First-principles data

[PBEsol] Nb-Ni compound NbNi5 [No. 216]: volume per atom = 11 Å3/atom
[PET-OMat-S (machine-learned potential)] Ga2AlAs3 (gallium aluminum arsenide) [No. 186]: volume per atom = 24 Å3/atom